Sc3SiTe2 in P-3m1 | r²SCAN, for the best-conducting or the mean polarisation (remark: above a zero of ε1 at 0.84 eV that is too damped to count) | lowest plasmon energy for the most conductive or the average polarisation 16.39 eV
Pt2InGa in P21/m | r²SCAN, for the best-conducting or the mean polarisation | lowest plasmon energy for the most conductive or the average polarisation 12.78 eV
YCo2B2 in I4/mmm | r²SCAN+rVV10, for the best-conducting or the mean polarisation (remark: above a zero of ε1 at 2.36 eV that is too damped to count) | lowest plasmon energy for the most conductive or the average polarisation 14.50 eV
Y2CoSi2 in C2/m | r²SCAN, for the best-conducting or the mean polarisation (remark: above a zero of ε1 at 0.57 eV that is too damped to count) | lowest plasmon energy for the most conductive or the average polarisation 15.86 eV
MgNbPd6 in P4/mmm | r²SCAN, for the best-conducting or the mean polarisation (remark: above a zero of ε1 at 0.61 eV that is too damped to count) | lowest plasmon energy for the most conductive or the average polarisation 8.94 eV
LiLa3Se4 in Pm-3m, wavelength: 633, thickness: 10 | PBEsol, for the best-conducting or the mean polarisation (remark: above a zero of ε1 at 1.49 eV that is too damped to count) | lowest plasmon energy for the most conductive or the average polarisation 12.61 eV
hexagonal MnPtGa | r²SCAN, for the best-conducting or the mean polarisation (remark: above a zero of ε1 at 2.96 eV that is too damped to count) | lowest plasmon energy for the most conductive or the average polarisation 14.81 eV
SrPt2B in P6222 | r²SCAN, for the best-conducting or the mean polarisation (remark: above a zero of ε1 at 2.11 eV that is too damped to count) | lowest plasmon energy for the most conductive or the average polarisation 7.93 eV
Sc4GeS2 in Cmcm | r²SCAN+rVV10, for the best-conducting or the mean polarisation (remark: above a zero of ε1 at 1.82 eV that is too damped to count) | lowest plasmon energy for the most conductive or the average polarisation 17.51 eV
VCrB4 in P6/mmm | r²SCAN, for the best-conducting or the mean polarisation (remark: above a zero of ε1 at 0.73 eV that is too damped to count) | lowest plasmon energy for the most conductive or the average polarisation 10.05 eV
Ta2AlC MAX phase in P63/mmc | r²SCAN, for the best-conducting or the mean polarisation (remark: above a zero of ε1 at 1.82 eV that is too damped to count) | lowest plasmon energy for the most conductive or the average polarisation 21.26 eV
SrPt6As2 in Pa-3 | r²SCAN, for the best-conducting or the mean polarisation (remark: above a zero of ε1 at 0.82 eV that is too damped to count) | lowest plasmon energy for the most conductive or the average polarisation 23.49 eV
Mg2Pd2Ga in Immm | r²SCAN, for the best-conducting or the mean polarisation | lowest plasmon energy for the most conductive or the average polarisation 11.43 eV
Sc3P in Pnma | r²SCAN+rVV10, for the best-conducting or the mean polarisation (remark: above a zero of ε1 at 1.26 eV that is too damped to count) | lowest plasmon energy for the most conductive or the average polarisation 15.86 eV
TmTa2B6 in P6/mmm | r²SCAN, for the best-conducting or the mean polarisation (remark: above a zero of ε1 at 2.09 eV that is too damped to count) | lowest plasmon energy for the most conductive or the average polarisation 22.20 eV
LaYCu10 in Pmmm | r²SCAN, for the best-conducting or the mean polarisation (remark: above a zero of ε1 at 3.95 eV that is too damped to count) | lowest plasmon energy for the most conductive or the average polarisation 9.62 eV
CaCu9Cd2 in P4/mbm | r²SCAN, for the best-conducting or the mean polarisation (remark: above a zero of ε1 at 7.23 eV that is too damped to count) | lowest plasmon energy for the most conductive or the average polarisation 10.12 eV
Th2OsBr2 in R-3m | r²SCAN, for the best-conducting or the mean polarisation (remark: above a zero of ε1 at 0.27 eV that is too damped to count) | lowest plasmon energy for the most conductive or the average polarisation 10.91 eV
In4S in I4/m, wavelength: 193, thickness: 10 | r²SCAN+rVV10, for the best-conducting or the mean polarisation | lowest plasmon energy for the most conductive or the average polarisation 12.31 eV
ErFe2Al in P63/mmc | r²SCAN, for the best-conducting or the mean polarisation (remark: above a zero of ε1 at 0.35 eV that is too damped to count) | lowest plasmon energy for the most conductive or the average polarisation 16.06 eV
NbVInC in P-3m1 | r²SCAN, for the best-conducting or the mean polarisation (remark: above a zero of ε1 at 0.83 eV that is too damped to count) | lowest plasmon energy for the most conductive or the average polarisation 17.78 eV
CsAu2Sn2 in C2/m | r²SCAN, for the best-conducting or the mean polarisation (remark: above a zero of ε1 at 1.63 eV that is too damped to count) | lowest plasmon energy for the most conductive or the average polarisation 8.82 eV
ErNi3Al9 in R32 | r²SCAN, for the best-conducting or the mean polarisation (remark: above a zero of ε1 at 0.75 eV that is too damped to count) | lowest plasmon energy for the most conductive or the average polarisation 16.25 eV
W5Ge3 in I4/mcm | r²SCAN, for the best-conducting or the mean polarisation (remark: above a zero of ε1 at 0.84 eV that is too damped to count) | lowest plasmon energy for the most conductive or the average polarisation 23.44 eV